Computed values

Substitutional Al on the Si site in tantalum disilicide [P3212] (site fraction 1/18) was studied in DFT-PBE, where its near-Fermi-level density of states (DOS, window half-width ≈ 0.4 eV) equals 0.291 states/eV per atom.
Within DFT-PBE, a (100)-oriented Zr3Si2 surface [P4/mbm] (7.1 Å thick film) is found to have a mean nearest-neighbor separation of 2.630 angstrom, an extent of the slab's atomic coordinates along the surface normal of 5.712 angstrom and a shortest interatomic distance d_min of 2.431 angstrom.
gold [Fm-3m] was studied in DFT-PBEsol, where its near-Fermi-level density of states (DOS, window half-width ≈ 0.4 eV) equals 0.325 states/eV per atom.
Within r2SCAN+rVV10, the (010) surface of KCNS [Pbcm] (9.9 Å film) is found to have a surface energy per unit area of 0.30 J/m^2.
Within DFT-PBEsol, the (110) surface of NbC [F-43m] (6.8 Å film) is found to have a near-Fermi-level density of states (DOS, window half-width ≈ 0.2 eV) of 0.331 states/eV per atom.
A neutral Ge-site vacancy (site 1 of 2) in Ge3Si5 [Amm2] (Ge-rich case, periodic cell with 32 atoms) was studied in rev-vdW-DF2 (remark: doubtful: it includes the strain energy of another functional's geometry), where its E_f equals 2.95 eV.
Within SevenNet-l3i5 (machine-learned potential), a neutral O-site vacancy (site 1 of 3) in Sn3GeO8 [Immm] (24 atoms per supercell, pure elements as reference) is found to have an E_f of 3.96 eV.
Neutral Ru on the Al site in TiNbRu4Al2 [R-3m] (32 atoms per supercell, pure elements as reference) was studied in rev-vdW-DF2 (remark: doubtful: it includes the strain energy of another functional's geometry), where its E_f equals 2.52 eV.
chalcopyrite MgSiN2 [I-42d] was studied in DFT-PBE, where its formation energy per atom equals -1.16 eV atom⁻¹.
S substituting for N in AlN [Fm-3m] (1 in 27) was studied in DFT-PBE (remark: doubtful), where its M_tot per cell equals 0.333 μB and its maximum site-projected spin moment equals 0.015 μB.
a (11-20)-oriented CdZnSeTe surface [P3m1] (4.3 Å thick film) was studied in PBE+D3(BJ), where its electron affinity χ equals 3.13 eV.
In experiments on SiO2 (amorphous), the mean surface energy is 0.26 J/m² (siloxane (Si-O-Si) surface). The (110) surface of stishovite (silica) (8.9 Å thick film) was studied in DFT-PBEsol, where its surface energy per unit area equals 1.47 J/m^2.
a (111)-oriented Pt3Hg surface [Pm-3m] (9.3 Å thick film) was studied in DFT-r2SCAN, where its mean nearest-neighbor separation equals 2.791 angstrom, its extent of the slab's atomic coordinates along the surface normal equals 7.719 angstrom and its shortest interatomic distance d_min equals 2.769 angstrom.
Cd2SSe [P3m1] was studied in DFT-HSE06, where its calculated largest gap near E_F equals 1.679 eV and its calculated energy gap between occupied and unoccupied states equals 1.679 eV.
Within DFT-PBEsol, PdNi2 [P-3m1] is found to have a bulk modulus K of 210 GPa.
Within DFT-PBEsol, Ti2NbAl8 [Cm] (remark: doubtful: it includes the strain energy of another functional's geometry) is found to have a formation energy per atom of -0.36 eV atom⁻¹.
Within DFT-r2SCAN, the (010) surface of La3LuO6 [Cm] (7.7 Å film) is found to have a calculated smallest valence-to-conduction band gap at the same k-point of 3.235 eV.
a (010)-oriented Mo3WSi8 surface [Immm] (7.9 Å thick film) was studied in WC, where its work function φ equals 4.57 eV.
A sheet of WSTe [Cm] (1 layer) was studied in PBE+D3(BJ), where its mean nearest-neighbor separation equals 2.507 angstrom, its thickness t measured between outermost atomic centres equals 3.868 angstrom, its unit-cell edge length a equals 3.336 angstrom and its cell parameter along the b axis equals 17.16 angstrom.
Within DFT-r2SCAN, a sheet of LiBiBr4 [C2/m] (2-layer stack) is found to have an electron affinity χ of 4.40 eV.
Within DFT-r2SCAN, Al8N2As4SbP [Fmm2] is found to have a formation energy per atom of -0.56 eV atom⁻¹.
Ir3CuCo2Al6 [P-3m1] was studied in DFT-PBE, where its unit-cell edge length a equals 4.192 angstrom, its c equals 10.32 angstrom, its density equals 9.729 g/cc, its mean nearest-neighbor separation equals 2.548 angstrom and its shortest interatomic distance d_min equals 2.532 angstrom.
A neutral P self-interstitial in Ga4PAs3 [Amm2] (32-atom host supercell) was studied in PBE+D3 (remark: doubtful), where its M_tot per cell equals 0.333 μB and its maximum site-projected spin moment equals 0.110 μB.
Within DFT-r2SCAN, TeSe3 [Im-3m] is found to have a formation energy per atom of 0.21 eV atom⁻¹.